Compound  Symmetry  System  Functional  Result
Ag2CuMg  Pmm2  -  DFT (PBEsol)  cell volume per atom 15.8 Å^3/atom
W-Pt compound WPt$_5$  P$\bar{6}$2m  external pressure of 1.5 GPa  EAM (force field)  cell volume per atom 15.6 Å^3/atom
Bi$_2$O$_2$Se  I4/mmm  -  r²SCAN0  calculated direct gap E$_g$,dir 3.087 eV
TiGeO$_4$  I$\bar{4}$m2  -  HSEsol  calculated bandgap 4.02 eV